First-principles data

amorphous InGaZnO4 of low density (5.53 g/cm³), Ga atom (bonded to 4 O; 3.95 Å from the defect) at an O vacancy (charge +2; the missing O was bonded to 1 Ga and 3 Zn; nearest metals Ga at 2.3 Å, Zn at 2.6 Å, Zn at 3.1 Å, Zn at 3.5 Å and Ga at 3.6 Å) by DFT (r2SCAN) (remark: such values missed their lab check; a learned potential made the glass) -> gallium-71 quadrupolar coupling C_Q 26.5 MHz, EFG asymmetry parameter η 0.24